DFT results

K2SrVB5O12 (space group P21) by DFT (r2SCAN) -> abs(C$_{Q}$) for V 3.49 MHz, highest nuclear quadrupole resonance frequency of vanadium 0.685 MHz
LuCuO$_{3}$ (space group Pnma, #62) by DFT (r2SCAN) -> b-axis hole effective mass 2.6 m_e, hole effective mass along the c axis 3.6 m_e, m$_{h}$* (∥ a) 5.2 m_e
LiZnAsO$_{4}$·H$_{2}$O (space group Pna2$_{1}$, #33) by DFT (r2SCAN) -> electron effective mass along [100] 0.47 m_e, electron effective mass m$_{e}$* along the c direction 0.47 m_e, electron mass parallel to the b-axis 0.54 m_e
NaVO(PO$_{4}$) (space group Pnma, #62) by r²SCAN+U -> stiffness coefficient c$_{11}$ 103 GPa, stiffness coefficient c$_{12}$ 57.1 GPa, stiffness coefficient c$_{13}$ 77.4 GPa, stiffness coefficient c$_{22}$ 270 GPa, stiffness coefficient c$_{23}$ 72.4 GPa, stiffness coefficient c$_{33}$ 173 GPa
La$_{2}$PdGe$_{3}$ (space group Fmmm, #69) by DFT (r2SCAN) -> mean Bader atomic volume of lanthanum 22.9 Å³, mean Bader atomic volume of palladium 23.6 Å³, mean Bader atomic volume of germanium 23.4 Å³
ScMgZrIr (space group F$\bar{4}$3m, #216) by DFT (r2SCAN) -> theoretical electronic band gap E$_{g}$ with SOC included 0.00 eV
Ta3W (space group P4/mmm) by DFT (r2SCAN) (remark: metallic, and in good metals electrons carry most of the heat) -> κ$_{e}$ (Wiedemann–Franz, 300 K) 66 W/(m K), bulk modulus divided by modulus of rigidity 3.28, v$_{l}$ 4.31 km s⁻¹, shear wave velocity 2.01 km s⁻¹, average speed of sound 2.26 km s⁻¹, Debye temperature (Θ$_{D}$) 260 K, κ$_{ph}$,min 0.69 W/(m K)
MgPt$_{2}$O$_{6}$ (space group P$\bar{3}$1m, #162) by DFT (r2SCAN) -> density of states at the Fermi level 0.26 per eV per atom
Ba$_{4}$Ru$_{2}$WO$_{12}$ (space group R3m, #160) by DFT (r2SCAN) -> average Bader charge of Ba 1.62 e, average Bader charge of Ru 2.05 e, average Bader charge of W 3.04 e, average Bader charge of O -1.14 e
Cs$_{2}$ZrGe$_{2}$O$_{7}$ (space group C2/c, #15) by DFT (r2SCAN) -> heat of formation -2.4 eV/atom
Nd$_{2}$ThPN$_{5}$ (space group I4/mcm, #140) by DFT (r2SCAN) (remark: 4f levels left out) -> energy above the hull (EAH) 11 meV atom⁻¹, density 8.53 g/cc
CaSn$_{2}$Se$_{3}$ (space group Immm, #71) by r²SCAN+rVV10 -> minimum Ca–Se interatomic distance 2.96 Å, minimum Sn–Se interatomic distance 2.98 Å
Hf$_{3}$In (space group Pm$\bar{3}$m, #221) by DFT (r2SCAN) -> Drude plasma energy ħΩ_p 3.59 eV, √⟨v_F²⟩ 3.88 ×10⁵ m/s, ρ$_{0}$ × λ 15.2 ×10⁻¹⁶ Ω m²
CuFeAu$_{2}$O$_{6}$ (space group C2/c, #15) by r²SCAN+U -> Cu-site μ$_{spin}$ magnitude (incl. SOC) 0.82 Bohr magnetons, Fe-site μ$_{spin}$ magnitude (incl. SOC) 3.85 Bohr magnetons
cubic RbNiF$_{3}$ by r²SCAN+U -> linear pressure coefficient of E$_{g}$ 10.4 meV/GPa, theoretical dE_g/d ln V -0.89 eV, theoretical a$_{V}$ (lowest direct gap) -1.33 eV, relative change in magnetic moment per unit volumetric strain, (dM/M)/(dV/V) 0.05, bulk modulus under hydrostatic loading 84.7 GPa
RbTlPuSe$_{3}$ (space group P2$_{1}$/m, #11) by r²SCAN+rVV10 -> heat of formation -1.3 eV/atom
Rb2GaSb2 (space group Pnma) by r²SCAN+rVV10 -> minimum Ga–Sb interatomic distance 2.57 Å, minimum Rb–Sb interatomic distance 3.59 Å
Zr2CoCuSn2 (space group P3m1) by DFT (r2SCAN) -> elastic shear modulus 69.2 GPa, elastic modulus 173 GPa, negative ratio of transverse to axial strain 0.25, density 8.04 g/cc, bulk modulus under hydrostatic loading 114 GPa, universal anisotropy index A^U 0.22
Fr3V3O8 (space group P-3m1) by r²SCAN+U shifted to the HSE06 gap -> index of refraction at 589 nm for light polarized perpendicular to the c-axis 2.11, n$_{c}$(589 nm) 2.03
D022 TiAl$_{3}$ by DFT (r2SCAN) -> real relative permittivity (n² − k²) at 633 nm 17, Im(ε) at 633 nm 21
NiMn$_{10}$N$_{8}$ (space group C2/m, #12) by DFT (r2SCAN) -> average Bader charge of Ni 0.57 e, average Bader charge of Mn 1.19 e, average Bader charge of N -1.56 e
Nb2CrRu (space group Fm-3m) by DFT (r2SCAN) -> per-atom electron population of the occupied Nb(4d) states 4.1, occupied Nb 4d band centre relative to E$_{F}$ -2.95 eV, per-atom electron population of the occupied Cr(3d) states 5.2, occupied Cr 3d band centre relative to E$_{F}$ -1.69 eV, per-atom electron population of the occupied Ru(4d) states 7.2, occupied Ru 4d band centre relative to E$_{F}$ -3.55 eV
La$_{3}$Ir$_{2}$Ga$_{2}$ (space group Pbcm, #57) by DFT (r2SCAN) -> Drude plasma energy ħΩ_p 1.91 eV, √⟨v_F²⟩ 2.61 ×10⁵ m/s, ρ$_{0}$ × λ 38.7 ×10⁻¹⁶ Ω m², smallest intraband plasma frequency 1.47 eV, largest principal plasma frequency 2.45 eV, best-axis ρλ 24.8 ×10⁻¹⁶ Ω m²
AgTaF$_{6}$ (space group P4$_{2}$/mcm, #132) by DFT (r2SCAN) -> average Bader charge of Ag 0.88 e, average Bader charge of Ta 3.29 e, average Bader charge of F -0.69 e